With r2SCAN+rVV10, we obtain for KTlCuBr4 (P21/m) a volume per atom of 30.5 Å³ per atom.